First-principles data

Task: estimate the HSE06-D3(BJ)//r2SCAN+rVV10 result for the reaction O-H* + SiMe2(NMe2)2 → O-SiMe2(NMe2)* + HNMe2 (SiMe2(NMe2)2 = bis(dimethylamino)dimethylsilane) on amorphous HfO<sub>2</sub> surface with an OH density of 6.7 nm⁻² (A = 1.19 nm² per cell) (remark: not checked against measurements; one patch of a glass that a learned potential made).
Answer: energy change of reaction from isolated reactants to adsorbed products -1.41 eV

Q: What does optB88-vdW//rev-vdW-DF2 give for the reaction CH<sub>2</sub>CH* → CH<sub>2</sub>C* + H* on Ru/Si-terminated CsCl-type RuSi(110) (remark: not checked against measurements)?
A: The reaction energy for separately adsorbed reactants and products is 0.03 eV.

Q: What does RPBE//rev-vdW-DF2 give for BHCl<sub>2</sub>(ads) → BHCl(ads) + Cl(ads) on the Cu(111) surface (remark: not checked against measurements)?
A: The reaction energy for separately adsorbed reactants and products is -0.12 eV.

Q: What does optB88-vdW//rev-vdW-DF2 give for CH<sub>3</sub>CCH_ad → CH<sub>2</sub>CCH_ad + H_ad on IrSi (011) (Si-terminated, axes b < a < c) (remark: not checked against measurements)?
A: The reaction energy for separately adsorbed reactants and products is 0.62 eV.

Task: estimate the RPBE//rev-vdW-DF2 result for the reaction Ni(iPr-dad)2* → Ni(CH3CH(CH3)NCHCHNC(CH3)CH3)(iPr-dad)* + H* on Al/Ni-terminated NiAl(110) (iPr-dad: 1,4-diisopropyl-1,4-diazabutadiene) (remark: this method puts whole depositions too far uphill).
Answer: reaction energy for separately adsorbed reactants and products 0.75 eV

Q: What does rev-vdW-DF2 give for the surface reaction C<sub>2</sub>H<sub>6</sub>_ads → C<sub>2</sub>H<sub>5</sub>_ads + H_ads on Al<sub>3</sub>Sc(111), Al/Sc termination (remark: not checked against measurements)?
A: The reaction energy for separately adsorbed reactants and products is 0.09 eV.

Q: What does optB88-vdW//rev-vdW-DF2 give for CH<sub>2</sub>CHCCH<sub>2</sub>(ads) → CH<sub>2</sub>CCHCH(ads) + H(ads) on the Rh(111) surface (remark: not checked against measurements)?
A: The reaction energy for separately adsorbed reactants and products is 0.02 eV.

Q: What does optB88-vdW//rev-vdW-DF2 give for OH_ads → H_ads + O_ads on Al<sub>3</sub>Ta(110), Al-terminated (remark: not checked against measurements)?
A: The reaction energy for separately adsorbed reactants and products is -0.13 eV.

Task: estimate the rev-vdW-DF2 result for the reaction SiH3Cl* → SiH3* + Cl* on Si-terminated NbSi2(10-12) (remark: not checked against measurements).
Answer: reaction energy for separately adsorbed reactants and products -0.61 eV

Q: What does RPBE//rev-vdW-DF2 give for the reaction Al(CH3CH(CH2)CH3)F* → Al(CH3CH(CH2)CH3)* + F* on Al/Co-terminated CoAl(110) (remark: this method puts whole depositions too far uphill)?
A: The reaction energy for separately adsorbed reactants and products is 0.53 eV.

Task: estimate the rev-vdW-DF2//r2SCAN+rVV10 result for the reaction CH3* → CH2* + H* (decomposition of an adsorbed fragment; the group's H moves to a surface C atom that is bonded to its site) at two bonded surface atoms (Si-CH3 and bare C) on otherwise H-covered 4H-SiC(11-20) (1.07 nm² cell) (remark: not checked against measurements).
Answer: reaction energy 0.08 eV

Q: What does r2SCAN+rVV10 give for the etch step *RuOCl + *Cl → RuOCl2(g) (the Ru is an adatom, and takes Cl from the terrace) on Ru(0001) with 6.0 Cl per nm² on its terrace (1.01 nm² cell) (remark: not checked against measurements)?
A: The E<sub>rxn</sub> to the adsorbed product state is 0.00 eV.

Q: What does HSE06-D3(BJ)//r2SCAN+rVV10 with a CCSD(T) cluster correction give for the etch step (*N)3Si(NH2) + HF(g) → (*N)2SiF(NH2) + *NH (HF breaking the Si-N back bond) on NH<sub>2</sub>/NH-terminated a-Si<sub>3</sub>N<sub>4</sub> (4.3 NH<sub>2</sub> nm⁻², 4.3 NH nm⁻²) (Si center with Si-N distances of 1.72, 1.75, 1.77 and 1.77 Å before reaction, 1.77 Å bond cleaved, 1.16 nm² simulation cell) (remark: not checked against measurements; its edge-sharing tetrahedra may be unusually reactive; one patch of a glass that a learned potential made; one site of one small amorphous model; the surface is metastable, as it has a lower form)?
A: The reaction energy ΔE<sub>r</sub> (product relative to isolated reactants) is -1.10 eV.

Q: What does r2SCAN+rVV10//rev-vdW-DF2 give for the reaction SiH2F2* → SiHF2* + H* on Si-terminated hexagonal MoSi2(10-11) (remark: not checked against measurements; the surface itself rearranges; a pose with a barely broken bond is lower)?
A: The reaction energy for separately adsorbed reactants and products is -1.00 eV.

Q: What does RPBE//rev-vdW-DF2 give for the reaction CH3C(O)O* → CH2C(O)O* + H* on Ir(111) precovered with 9.7 O per nm² (1.03 nm² cell) (remark: not checked against measurements; the layer rearranges into a higher form than its reference, and a lower one may exist; the search may have missed a lower arrangement of the layer)?
A: The reaction energy for separately adsorbed reactants and products is 1.78 eV.

Task: estimate the optB88-vdW//r2SCAN+rVV10 result for the reaction BuCN → C5H8N* + H* (by C-H scission; BuCN = pentanenitrile) on clean (110) facet of Mo (A = 1.12 nm² per cell) (remark: not checked against measurements).
Answer: energy change from isolated reactants to adsorbed products, surface annealed -3.30 eV

Task: estimate the ωB97M-V//r2SCAN+rVV10 result for the reaction Cl* + H* → HCl(g) (recombinative desorption) at the two atoms of one dimer (Si-Cl and Ge-H) on otherwise H-covered Si(001) with a (2×1) reconstruction (A = 2.36 nm² per surface cell) (remark: not checked against measurements).
Answer: reaction energy to the separated products 2.80 eV

Task: estimate the rev-vdW-DF2 result for the reaction CH3CH2CH3* → CH3CH2CH2* + H* on Si-terminated TiSi(210) (axes b < c < a) (remark: not checked against measurements).
Answer: reaction energy for separately adsorbed reactants and products 0.41 eV

Q: What does rev-vdW-DF2 give for the reaction cyclo[CCHCH(O)CHCH]* → CHCH(O)CHCHC* on W(110) (remark: not checked against measurements)?
A: The reaction energy for separately adsorbed reactants and products is -0.57 eV.

Q: What does RPBE//r2SCAN+rVV10 give for the reaction H2 → H* + H* on Co(0001)-(1×1)-H with H in fcc sites (A = 0.84 nm² per cell) (remark: not checked against measurements)?
A: The energy change of reaction from isolated reactants to adsorbed products is 1.54 eV.

Task: estimate the rev-vdW-DF2//r2SCAN+rVV10 result for the reaction [C5H7O2]* + Ru(tmm)(CO)3 → [C5H7O2]Ru(tmm)(CO)2* + CO (Ru(tmm)(CO)3 = tricarbonyl(trimethylenemethane)ruthenium) at a full inhibitor layer of acetylacetone (enol) (bound by Hacac → C5H7O2* + ½ H2; 2.4 per nm²) on clean (111) facet of Pt (A = 1.67 nm² per cell) (remark: not checked against measurements).
Answer: energy change of reaction from isolated reactants to adsorbed products 0.90 eV and reaction energy to the fully separated products, referenced to the separated reactants 1.06 eV

Task: estimate the r2SCAN+rVV10 result for the reaction Si-CH3 + H2O → Si-OH + CH4 of one molecule with one Si-CH3 bond in amorphous hydrogenated silicon carbonitride (a-SiCN:H) containing 39 at.% hydrogen (Si<sub>36</sub>N<sub>22</sub>C<sub>28</sub>H<sub>54</sub> model) (single site chosen for a low-energy transition state: bond length 1.86 Å, Si under attack with 3 N and 1 C neighbors, departing C with 3 H and 1 Si neighbors and angles to the bond of 109°, 112° and 113°) (remark: this method missed its lab check on reaction energies; the glass is a bond-switching model).
Answer: final-state energy relative to the free reactant molecule and pristine glass (by-product in the gas phase, negative if exoergic) -1.20 eV

Task: estimate the r2SCAN+rVV10 result for the reaction MoO2Cl* → MoO2* + Cl* (further dissociation; following MoO2Cl2 → MoO2Cl* + Cl*; the grafted Mo is bonded to one N and one Ti of the surface) on unpassivated TiN(100) surface (A = 1.16 nm² per surface cell) (remark: not checked against measurements).
Answer: reaction energy to the product, at the best site found 0.37 eV

Q: What does rev-vdW-DF2//r2SCAN+rVV10 give for the reaction C5H9O2* + H2 → tBuCOOH + H* at a full inhibitor layer of pivalic acid (bound by tBuCOOH + OH* → C5H9O2* + H2O; 3.6 per nm²) on amorphous Al<sub>2</sub>O<sub>3</sub> surface with an OH density of 7.2 nm⁻² (A = 1.11 nm² per cell) (remark: r2SCAN+rVV10 missed its lab check on layers' densities and losses; one patch of a glass that a learned potential made; the slab has a lower form)?
A: The energy change of reaction from isolated reactants to adsorbed products is 0.96 eV, the reaction energy to the fully separated products, referenced to the separated reactants is 2.03 eV and the by-product desorption energy is 1.07 eV.